First-principles data

Compound; Symmetry; Method; Remark; Net moment [μB per atom]
CaCu5-type LaCu5; P6/mmm; r2SCAN meta-GGA; -; 0.00
actinium magnesium palladium silicide AcMg2PdSi; I4/mmm, No. 139; r2SCAN meta-GGA; -; 0.00
alpha-quartz SiO2; P3_221, No. 154; r²SCAN+rVV10; -; 0.00
sodium strontium arsenide NaSrAs; P-62m, No. 189; r²SCAN+rVV10; -; 0.00
In3I2Br; Cmcm, No. 63; r2SCAN meta-GGA; -; 0.00
Ba-Mg-Al compound Ba3MgAl8; R-3m, No. 166; r2SCAN meta-GGA; -; 0.00
lanthanum nitride LaN; Imm2, No. 44; r2SCAN meta-GGA; -; 0.00
yttrium cobalt iodide Y2Co2I; P-6m2, No. 187; r2SCAN meta-GGA; the magnetic order is undecided; 0.56
ordered Ge0.75Si0.25O2; P2_1/c, No. 14; r2SCAN meta-GGA; -; 0.00
Ho-Ir-Pt compound Ho2IrPt; P4/mmm, No. 123; GGA-PBEsol; 4f moments left out; 0.00
rhodium antimonide RhSb2; P2_1/c, No. 14; GGA-PBEsol; -; 0.00
AcTh3N5; P3m1; r2SCAN meta-GGA; -; 0.00